The (Ti_{Hf}–Sn_{Hf}) defect complex in monoclinic hafnium oxide (charge +1, spin 1/2, about C1 symmetry, nucleus: O with 1 Ti at 1.89 Å and 2 Hf at 2.16 to 2.21 Å, 2.58 Å from the atom with the most spin) was studied in r²SCAN on HSE06 geometries, where its eQV_zz/h at the ¹⁷O nucleus equals -2.07 MHz and its net spin within the atom's Voronoi cell equals 0.114 electrons.